First-principles data

Cu2InAlS4 (copper indium aluminum sulfide) in I-4, #82 by PBEsol, with HSE06's band energies → weighted hole mobility 88 cm²/(V s), hole mobility in the basal plane, where the crystal is tetragonal, trigonal or hexagonal 22 cm²/(V s)